TaY₂LaO₇ in Cmcm by r²SCAN => average distance from Y to its 4 nearest neighbors 2.265 Å